Computed values

| Crystal | System | Theory | Remark | Et − Ev (-2/-3), In0.5Ga0.5P [eV] | Distance below the In0.5Ga0.5P CBM of the Fermi level at which charge states -2 and -3 have equal formation energy [eV] |
|---|---|---|---|---|---|
| vacant As site close to the coherent, pseudomorphic In0.5Ga0.5P/GaAs(001) interface | 7.7-Å depth into GaAs relative to interface 1, bonded to 4 Ga atoms | hybrid DFT (HSE06) | one site in one model; a metastable level; the defect moves or rebonds away from this site; not converged with the cell's size; this method missed its lab check | 1.07 | 0.68 |